| formula | space group | case | method | remark | result |
|---|---|---|---|---|---|
| YSc2Cu | #63 | neutral antisite Sc on the Y sublattice, 32-atom supercell, referenced to the pure elements | hybrid DFT (HSE06) | doubtful: it includes the strain energy of another functional's geometry | energy of formation 0.18 eV |
| TaWS2Se2 | - | Br substituting for Se (next to 1 Ta and 2 W) in a sheet, 1 in 12 | DFT (r2SCAN) | - | lattice parameter along the a axis 3.336 Å; unit cell dimension b 5.784 Å; distance between the outermost atomic planes 3.281 Å; mean dopant-site bond length (CN = 3) 2.639 Å; relative change in area per atom -0.023 % |